Calculated properties

| compound | system | functional | remark | adsorbate-modified work function [eV] |
|---|---|---|---|---|
| (2×2)-O/Ru(0001) (0.25 ML, hcp hollow) | reacted SOCl2 (split into OS (on Ru) and 2 × Cl (on Ru)), adsorbed at a surface density of 0.99 × 10¹⁴ per cm² | r2SCAN on r2SCAN+rVV10 geometries | other products may be lower | 5.70 |